Relaxed structures from a DFT study of V on Si's site at the C core of the 90° Shockley partial in SiC (F-43m)

They can include metastable forms and reference structures, such as a clean host or a free molecule. Learned potentials proposed many of the starting structures, and made any amorphous part.

The defect in the dipole's cell (C288Si287V, net moment 1 μB), relaxed in r2SCAN:
576
Lattice="15.0888 -15.1411 0.0158 16.9147 15.1411 -0.0209 0 0 12.3218" pbc="T T T"
Si 17.457 -12.286 0.011
C 8.446 -7.868 0.014
Si 15.61 -7.252 0.005
C 15.646 -5.362 0.005
C 20.923 -5.392 0.005
Si 22.694 -4.803 0.02
Si 6.599 -4.691 0.01
Si 17.434 -4.735 0.003
C 22.743 -2.924 0.018
C 27.827 -2.903 0.015
C 6.522 -2.801 0.006
C 17.541 -2.846 0.001
Si 2.87 -2.195 0.012
Si 14.037 -2.195 0.003
C 2.609 -0.308 0.033
C 14.298 -0.312 0.004
Si 0.804 0.323 0.006
Si 6.048 0.361 0.017
C 16.283 2.212 -0.002
C 27.27 2.178 0.003
Si 18.087 2.842 -0.004
Si 29.047 2.84 -0.009
Si 12.826 2.898 0
C 18.157 4.733 0.001
C 23.554 4.7 0.017
C 12.869 4.764 0.005
Si 25.358 5.349 0.001
Si 14.631 5.378 0.003
Si 19.955 5.354 0.004
C 9.339 7.237 -0.003
C 14.635 7.256 0.006
C 19.968 7.253 0.002
Si 11.102 7.849 0.019
Si 16.4 7.888 0
Si 21.756 7.892 0.005
C 11.076 9.713 0.047
C 16.36 9.776 -0.003
C 21.73 9.793 -0.004
Si 12.818 10.36 0.009
Si 18.124 10.41 -0.007
C 18.025 12.299 -0.014
Si 14.457 12.913 -0.013
Si 10.916 0.5 0.138
Si 23.56 2.771 0.06
Si 24.504 -2.357 0.151
C 25.041 -0.559 0.499
Si 8.814 0.504 1.165
C 26.516 -0.478 1.331
C 9.41 -2.728 1.448
C 13.051 -12.929 1.546
C 14.739 -10.404 1.548
C 20.03 -10.37 1.53
Si 16.507 -9.771 1.547
C 11.139 -7.869 1.546
C 16.491 -7.885 1.545
C 21.774 -7.889 1.538
Si 18.261 -7.255 1.544
Si 12.936 -7.244 1.547
C 18.29 -5.375 1.544
C 7.55 -5.291 1.546
C 12.97 -5.345 1.547
Si 20.064 -4.764 1.546
Si 9.368 -4.655 1.507
Si 14.775 -4.726 1.546
C 20.148 -2.885 1.539
C 14.883 -2.834 1.548
Si 16.701 -2.203 1.539
Si 11.34 -2.148 1.526
C 22.22 -0.439 1.485
C 16.945 -0.317 1.527
Si 18.776 0.309 1.498
Si 30.163 0.318 1.514
C 3.259 2.228 1.533
C 13.651 2.22 1.541
C 18.971 2.199 1.528
C 8.449 2.317 1.466
Si 20.81 2.798 1.53
Si 26.293 2.785 1.545
Si 4.982 2.901 1.516
Si 10.201 2.945 1.524
Si 15.429 2.85 1.54
C 15.498 4.737 1.542
C 20.855 4.707 1.541
C 26.268 4.708 1.536
C 10.221 4.793 1.538
Si 6.696 5.397 1.507
Si 11.99 5.379 1.544
Si 17.278 5.368 1.54
C 17.291 7.26 1.541
C 22.67 7.258 1.547
Si 13.746 7.874 1.547
Si 19.072 7.891 1.54
C 13.709 9.752 1.549
C 19.039 9.788 1.536
Si 15.458 10.397 1.537
Si 20.819 10.433 1.535
C 15.362 12.284 1.525
Si 17.102 12.932 1.524
C 16.877 14.823 1.52
Si 14.814 -12.293 1.55
Si 11.144 -9.78 1.55
Si 23.544 -7.301 1.551
Si 7.546 -7.222 1.557
C 23.536 -5.454 1.561
Si 25.283 -4.844 1.626
C 3.821 -2.812 1.555
Si 21.925 -2.297 1.558
Si 26.936 -2.324 1.564
Si 5.607 -2.143 1.568
C 5.333 -0.257 1.613
C 11.759 -0.298 1.589
Si 3.477 0.343 1.564
Si 13.504 0.329 1.559
C 24.455 2.215 1.627
Si 22.66 5.335 1.561
C 11.988 7.242 1.556
C 25.241 -2.998 1.713
V 24.089 0.247 1.952
C 9.093 -0.276 2.893
Si 8.601 -2.101 3.021
C 19.57 -0.339 3.049
C 29.263 -0.331 3.012
Si 21.391 0.247 3.02
Si 27.387 0.282 2.979
Si 7.578 2.944 3.014
C 7.58 4.798 3.042
C 15.713 -12.925 3.089
Si 17.463 -12.287 3.093
C 12.054 -10.414 3.088
C 17.394 -10.404 3.087
Si 13.837 -9.778 3.088
Si 19.149 -9.764 3.081
C 8.445 -7.872 3.096
C 13.826 -7.883 3.086
C 19.13 -7.893 3.083
Si 15.61 -7.255 3.085
Si 20.894 -7.281 3.081
Si 10.24 -7.221 3.083
C 15.647 -5.365 3.084
C 20.899 -5.426 3.087
C 10.258 -5.295 3.071
Si 22.665 -4.857 3.097
Si 12.083 -4.699 3.086
Si 17.433 -4.737 3.083
Si 6.651 -4.633 3.093
C 22.662 -3.035 3.102
C 27.836 -2.899 3.101
C 12.167 -2.802 3.096
C 17.538 -2.849 3.08
C 6.644 -2.666 3.091
Si 2.862 -2.197 3.088
Si 14.027 -2.189 3.09
Si 19.331 -2.228 3.075
C 2.618 -0.307 3.087
C 14.301 -0.306 3.111
Si 0.817 0.324 3.071
Si 10.867 0.347 3.091
Si 16.111 0.324 3.084
C 21.684 2.147 3.087
C 11.017 2.237 3.06
C 16.291 2.212 3.077
C 27.247 2.178 3.062
C 5.822 2.349 3.068
Si 18.094 2.84 3.071
Si 29.037 2.828 3.062
Si 12.792 2.854 3.076
C 12.848 4.734 3.083
C 18.163 4.735 3.077
C 23.555 4.696 3.126
Si 25.361 5.344 3.084
Si 9.343 5.395 3.074
Si 14.62 5.363 3.081
Si 19.962 5.356 3.08
C 9.338 7.247 3.083
C 14.628 7.245 3.084
C 19.979 7.264 3.079
Si 11.106 7.843 3.101
Si 16.395 7.883 3.08
Si 21.772 7.908 3.083
C 11.087 9.696 3.127
C 16.356 9.771 3.076
C 21.761 9.832 3.075
Si 12.82 10.359 3.094
Si 18.121 10.407 3.073
C 18.02 12.297 3.064
Si 14.455 12.919 3.056
Si 6.012 0.499 3.216
Si 23.553 2.771 3.17
Si 24.336 -2.353 3.283
C 23.784 -0.566 3.875
Si 8.105 0.509 4.25
C 22.272 -0.514 4.456
C 8.439 2.318 4.55
C 13.038 -12.935 4.623
Si 14.809 -12.299 4.628
C 14.735 -10.408 4.629
C 20.029 -10.367 4.63
Si 11.152 -9.776 4.629
Si 16.504 -9.775 4.627
C 11.141 -7.868 4.622
C 16.488 -7.889 4.626
C 21.778 -7.886 4.622
Si 18.258 -7.258 4.623
Si 23.547 -7.291 4.639
Si 7.544 -7.225 4.636
Si 12.937 -7.245 4.625
C 18.284 -5.38 4.625
C 23.544 -5.438 4.647
C 7.549 -5.296 4.633
C 12.973 -5.349 4.622
Si 20.057 -4.774 4.624
Si 9.365 -4.659 4.623
Si 14.776 -4.729 4.624
C 20.125 -2.902 4.625
C 3.803 -2.83 4.623
C 14.887 -2.84 4.623
C 9.402 -2.731 4.619
Si 21.892 -2.343 4.625
Si 26.954 -2.276 4.635
Si 16.701 -2.205 4.62
Si 5.572 -2.144 4.628
C 26.721 -0.382 4.554
C 16.947 -0.32 4.617
Si 3.415 0.335 4.646
Si 13.44 0.34 4.646
Si 18.755 0.311 4.597
Si 30.147 0.313 4.572
C 3.252 2.228 4.622
C 13.64 2.221 4.62
C 18.959 2.202 4.612
Si 15.427 2.846 4.616
Si 20.789 2.812 4.616
Si 26.339 2.812 4.638
Si 4.978 2.907 4.62
Si 10.195 2.899 4.598
C 15.495 4.735 4.62
C 20.846 4.716 4.623
C 26.281 4.717 4.62
C 10.217 4.764 4.609
Si 22.65 5.345 4.646
Si 6.699 5.396 4.594
Si 11.985 5.368 4.625
Si 17.277 5.364 4.618
C 11.986 7.233 4.637
C 17.289 7.256 4.619
C 22.665 7.264 4.629
Si 13.746 7.867 4.626
Si 19.07 7.886 4.619
C 13.712 9.743 4.627
C 19.034 9.78 4.613
Si 15.458 10.397 4.615
Si 20.813 10.423 4.613
C 15.362 12.288 4.601
Si 17.104 12.932 4.601
C 16.882 14.825 4.583
Si 25.301 -4.835 4.684
C 25.281 -2.987 4.74
Si 11.297 -2.152 4.651
C 5.16 -0.283 4.682
C 11.578 -0.268 4.694
C 24.561 2.141 4.739
Si 24.979 0.247 4.991
C 7.823 -0.284 5.962
Si 8.318 -2.136 6.093
C 19.623 -0.341 6.109
C 29.356 -0.338 6.127
Si 21.491 0.247 6.064
Si 27.564 0.263 6.087
C 21.69 2.151 6.139
C 5.873 2.255 6.145
Si 7.588 2.931 6.102
C 7.579 4.786 6.128
Si 9.345 5.382 6.148
C 18.025 12.299 6.146
Si 14.466 12.908 6.145
C 15.708 -12.926 6.171
Si 17.457 -12.286 6.172
C 12.054 -10.412 6.171
C 17.395 -10.399 6.168
Si 13.837 -9.776 6.17
Si 19.148 -9.745 6.163
C 8.443 -7.877 6.176
C 13.823 -7.882 6.167
C 19.137 -7.872 6.164
Si 15.608 -7.254 6.167
Si 20.906 -7.259 6.162
Si 10.241 -7.236 6.164
C 15.644 -5.364 6.166
C 20.927 -5.386 6.167
C 10.272 -5.324 6.15
Si 22.701 -4.793 6.185
Si 6.599 -4.691 6.171
Si 12.091 -4.713 6.162
Si 17.431 -4.736 6.164
C 22.754 -2.908 6.189
C 27.842 -2.917 6.171
C 6.522 -2.801 6.167
C 12.196 -2.822 6.161
C 17.534 -2.847 6.163
Si 2.87 -2.195 6.172
Si 14.035 -2.196 6.163
Si 19.331 -2.225 6.156
C 2.61 -0.308 6.193
C 14.298 -0.314 6.163
Si 0.806 0.322 6.165
Si 16.099 0.322 6.15
Si 6.048 0.36 6.178
C 16.283 2.211 6.157
C 27.268 2.159 6.166
C 11.074 2.344 6.153
Si 18.087 2.84 6.153
Si 23.541 2.756 6.223
Si 29.043 2.833 6.155
Si 12.827 2.897 6.16
C 18.157 4.732 6.16
C 23.549 4.684 6.186
C 12.869 4.763 6.165
Si 25.351 5.335 6.163
Si 14.631 5.377 6.163
Si 19.954 5.353 6.163
C 9.341 7.236 6.158
C 14.636 7.256 6.166
C 19.967 7.253 6.161
Si 11.104 7.846 6.18
Si 16.4 7.888 6.16
Si 21.755 7.891 6.166
C 11.081 9.708 6.208
C 16.36 9.776 6.157
C 21.729 9.792 6.156
Si 12.824 10.354 6.167
Si 18.124 10.409 6.153
Si 24.523 -2.323 6.326
Si 10.916 0.5 6.298
C 25.071 -0.501 6.793
Si 8.815 0.504 7.326
C 26.594 -0.493 7.489
C 9.409 -2.73 7.609
C 8.45 2.316 7.626
C 13.052 -12.933 7.707
Si 14.814 -12.294 7.711
C 14.738 -10.405 7.709
C 20.031 -10.37 7.691
Si 11.131 -9.8 7.712
Si 16.506 -9.771 7.708
C 11.13 -7.883 7.707
C 16.491 -7.885 7.706
C 21.776 -7.887 7.699
Si 12.93 -7.251 7.708
Si 18.262 -7.253 7.705
Si 23.547 -7.3 7.711
Si 7.544 -7.226 7.718
C 23.542 -5.453 7.72
C 12.966 -5.35 7.708
C 18.291 -5.371 7.704
C 7.549 -5.293 7.707
Si 20.066 -4.758 7.706
Si 9.367 -4.657 7.668
Si 14.772 -4.729 7.707
C 20.147 -2.873 7.701
C 3.82 -2.811 7.716
C 14.878 -2.836 7.709
Si 21.922 -2.278 7.715
Si 26.963 -2.331 7.72
Si 16.695 -2.205 7.701
Si 5.606 -2.143 7.729
Si 11.34 -2.15 7.687
C 22.166 -0.387 7.656
C 11.76 -0.299 7.75
C 16.935 -0.319 7.689
Si 3.476 0.343 7.725
Si 13.504 0.328 7.719
Si 18.757 0.309 7.663
Si 30.171 0.314 7.674
C 3.259 2.228 7.694
C 13.651 2.219 7.701
C 18.963 2.198 7.69
Si 26.267 2.731 7.711
Si 15.43 2.849 7.701
Si 20.797 2.803 7.694
Si 4.982 2.902 7.677
Si 10.202 2.944 7.685
C 15.498 4.737 7.703
C 20.848 4.709 7.702
C 26.244 4.671 7.698
C 10.221 4.791 7.699
Si 22.654 5.332 7.725
Si 6.697 5.398 7.668
Si 11.991 5.377 7.705
Si 17.278 5.367 7.701
C 11.99 7.239 7.717
C 17.29 7.26 7.702
C 22.667 7.256 7.708
Si 13.747 7.872 7.708
Si 19.071 7.891 7.7
C 13.712 9.749 7.711
C 19.038 9.788 7.697
Si 15.46 10.396 7.698
Si 20.818 10.433 7.695
C 15.366 12.282 7.687
Si 17.105 12.931 7.685
C 16.883 14.822 7.68
Si 25.291 -4.843 7.784
C 5.332 -0.257 7.774
C 24.382 2.109 7.813
C 25.263 -3 7.871
Si 23.911 0.231 8.03
C 9.093 -0.276 9.054
Si 27.406 0.27 9.123
C 12.052 -10.417 9.249
C 17.395 -10.403 9.247
Si 13.835 -9.779 9.248
Si 19.15 -9.763 9.242
C 13.824 -7.885 9.246
C 19.131 -7.891 9.243
Si 15.609 -7.256 9.246
Si 20.895 -7.279 9.241
Si 10.237 -7.226 9.244
C 15.646 -5.366 9.245
C 20.902 -5.422 9.245
C 10.257 -5.298 9.231
Si 12.081 -4.701 9.247
Si 17.432 -4.736 9.244
C 22.673 -3.028 9.248
C 17.535 -2.849 9.241
Si 19.325 -2.226 9.239
Si 8.601 -2.102 9.182
C 2.617 -0.307 9.25
C 19.547 -0.337 9.219
C 29.277 -0.333 9.174
Si 0.816 0.323 9.234
Si 16.107 0.323 9.249
Si 21.341 0.264 9.185
C 11.017 2.236 9.221
C 16.289 2.212 9.24
C 27.245 2.169 9.223
C 5.822 2.349 9.229
Si 18.092 2.84 9.236
Si 29.033 2.824 9.22
Si 7.579 2.944 9.175
Si 12.793 2.853 9.237
C 12.848 4.734 9.244
C 18.162 4.735 9.239
C 7.58 4.797 9.203
Si 25.352 5.334 9.245
Si 9.343 5.394 9.234
Si 14.62 5.363 9.243
Si 19.959 5.357 9.243
C 9.339 7.246 9.243
C 14.628 7.246 9.247
C 19.977 7.265 9.24
Si 16.395 7.883 9.242
Si 21.771 7.91 9.243
C 16.356 9.772 9.239
C 21.76 9.833 9.235
Si 18.121 10.407 9.235
C 18.02 12.297 9.227
Si 14.46 12.918 9.219
C 15.713 -12.926 9.25
Si 17.463 -12.287 9.254
C 8.442 -7.878 9.255
Si 22.668 -4.854 9.252
Si 6.651 -4.633 9.253
C 27.844 -2.903 9.267
C 12.165 -2.803 9.257
C 6.644 -2.666 9.252
Si 2.862 -2.197 9.251
Si 14.025 -2.19 9.252
C 14.299 -0.307 9.274
Si 10.867 0.347 9.252
C 21.662 2.155 9.257
Si 23.532 2.764 9.339
C 23.547 4.688 9.284
Si 11.107 7.841 9.261
C 11.091 9.692 9.287
Si 12.823 10.358 9.257
Si 24.354 -2.357 9.417
Si 6.012 0.499 9.376
C 23.84 -0.522 9.871
Si 8.106 0.509 10.411
C 22.311 -0.512 10.565
C 26.731 -0.37 10.705
Si 30.141 0.313 10.737
C 8.439 2.318 10.71
C 16.878 14.825 10.75
C 13.037 -12.934 10.783
Si 14.808 -12.299 10.789
C 14.735 -10.408 10.789
C 20.029 -10.367 10.791
Si 11.152 -9.774 10.789
Si 16.504 -9.774 10.788
C 11.142 -7.867 10.783
C 16.489 -7.888 10.786
C 21.777 -7.887 10.781
Si 18.259 -7.257 10.783
Si 23.546 -7.292 10.797
Si 7.544 -7.224 10.795
Si 12.937 -7.244 10.785
C 18.286 -5.379 10.784
C 23.542 -5.439 10.803
C 7.549 -5.295 10.792
C 12.973 -5.349 10.782
Si 20.059 -4.772 10.783
Si 25.298 -4.837 10.838
Si 9.365 -4.658 10.783
Si 14.777 -4.728 10.785
C 20.134 -2.898 10.78
C 3.803 -2.83 10.785
C 14.887 -2.84 10.785
C 9.402 -2.731 10.78
Si 21.904 -2.339 10.77
Si 26.948 -2.269 10.793
Si 11.296 -2.151 10.812
Si 16.701 -2.204 10.783
Si 5.572 -2.144 10.789
C 5.159 -0.282 10.843
C 16.945 -0.319 10.784
Si 3.414 0.335 10.808
Si 13.44 0.34 10.809
Si 18.752 0.313 10.769
C 3.252 2.228 10.783
C 13.639 2.222 10.782
C 18.956 2.204 10.78
Si 15.427 2.847 10.779
Si 20.785 2.815 10.786
Si 26.341 2.818 10.792
Si 4.978 2.907 10.781
Si 10.195 2.899 10.759
C 15.495 4.735 10.783
C 20.844 4.719 10.788
C 26.282 4.721 10.78
C 10.217 4.764 10.77
Si 22.649 5.35 10.804
Si 6.699 5.395 10.754
Si 11.985 5.368 10.787
Si 17.277 5.365 10.78
C 11.986 7.234 10.799
C 17.289 7.256 10.781
C 22.664 7.267 10.787
Si 13.745 7.868 10.79
Si 19.07 7.886 10.781
C 13.711 9.745 10.793
C 19.035 9.781 10.775
Si 15.457 10.398 10.779
Si 20.813 10.424 10.774
C 15.36 12.29 10.768
Si 17.103 12.933 10.766
C 25.272 -2.989 10.887
C 11.578 -0.268 10.855
C 24.561 2.149 10.887
Si 24.974 0.268 11.069
C 7.824 -0.283 12.122
Si 21.553 0.244 12.224
C 15.707 -12.926 12.332
C 12.059 -10.405 12.331
C 17.394 -10.399 12.329
Si 13.84 -9.773 12.33
Si 19.147 -9.746 12.323
C 13.826 -7.878 12.328
C 19.135 -7.874 12.324
Si 20.904 -7.263 12.322
Si 10.245 -7.23 12.324
C 10.274 -5.32 12.311
Si 12.093 -4.71 12.323
C 12.197 -2.82 12.322
Si 19.342 -2.224 12.316
Si 8.318 -2.136 12.254
C 19.65 -0.341 12.266
C 29.334 -0.333 12.297
Si 16.099 0.323 12.315
Si 27.537 0.284 12.25
C 21.709 2.151 12.302
C 5.873 2.255 12.305
C 11.073 2.345 12.314
Si 7.588 2.931 12.263
C 7.579 4.786 12.289
Si 9.345 5.383 12.309
